Simulation summary

## Ba3CdRe2O9 in P-3m1
r2SCAN meta-GGA results
mh* (ab plane): 1.6 mₑ
mh* (∥ c): 19 mₑ

## PuBiBa₂O₆ in C2/m, #12
r2SCAN meta-GGA results
hole band mass in a direction inclined at 2° to [001]: 7.1 mₑ
mh* along b: 12 mₑ
mh* (2° from a*): 17 mₑ

## YZr4O9 in P1
r2SCAN meta-GGA results
hole band mass in a direction inclined at 33° to [001]: 2.9 mₑ
hole effective mass mh* at 42° from the (001) normal: 4.1 mₑ
hole effective mass at 33° from the normal to the ac plane: 12 mₑ

## Mg₃BaGeN₄ in Cm, #8
r2SCAN meta-GGA results
mh* along b: 0.82 mₑ
m* of holes at 4° from the a-axis: 5.1 mₑ
hole effective mass mh* at 4° from the (001) normal: 47 mₑ

## AlBi₂Se₂BrCl₄ in P1̄, #2
r2SCAN+rVV10 results
mh* along b: 0.58 mₑ
mh* (12° from a*): 0.74 mₑ

## CrK₂O₃ in C2/c, #15
r2SCAN+U results
hole band mass in a direction inclined at 4° to [001]: 8.3 mₑ

## Er₂PmTl₃Se₆ in C2/m, #12
r2SCAN+rVV10 results
hole effective mass perpendicular to the ab plane: 0.16 mₑ
effective mass of holes in the a direction: 0.44 mₑ
mh* along b: 0.44 mₑ

## AlLaS₃ in P2₁/c, #14
r2SCAN meta-GGA results
hole effective mass at 5° from [101]: 1.0 mₑ
hole effective mass along [101̄]: 3.0 mₑ
mh* along b: 4.9 mₑ

## V₂Fe₂O₇ in C2/m, #12
r2SCAN+U results
mh* along b: 4.3 mₑ
effective mass of holes in the a direction: 6.3 mₑ

## K3UCl7 in Cm
r2SCAN+U results
hole effective mass mh* at 4° from the (001) normal: 20 mₑ
mh* along b: 34 mₑ

## C₁₀H₉N₃ in P1̄, #2
r2SCAN+rVV10 results
hole effective mass at 4° from [11̄1̄]: 4.9 mₑ
hole effective mass at 10° from [011̄]: 16 mₑ
m* of holes at 10° from the a-axis: 24 mₑ

## Cu₂K₃RbP₂ in Pm, #6
r2SCAN+rVV10 results
mh* along b: 3.1 mₑ
hole effective mass at 4° from [101]: 3.3 mₑ
hole effective mass at 7° from [101̄]: 7.5 mₑ

## KBr2Cl in Cm
r2SCAN+rVV10 results
hole effective mass at 2° from [101]: 1.6 mₑ
hole effective mass mh* at 26° from the (001) normal: 2.4 mₑ
mh* along b: 7.3 mₑ

## C₁₁H₁₆Cl₃N₃OV in P2₁, #4
r2SCAN+rVV10 results
mh* along b: 12 mₑ
mh* (∥ c): 40 mₑ

## C6H8CdN10O4 in C2/c
r2SCAN+rVV10 results
m* of holes at 4° from the a-axis: 6.6 mₑ
mh* along b: 12 mₑ
hole effective mass mh* at 4° from the (001) normal: 47 mₑ

## MoLu₂O₆ in C2/c, #15
r2SCAN meta-GGA results
mh* (∥ c): 0.86 mₑ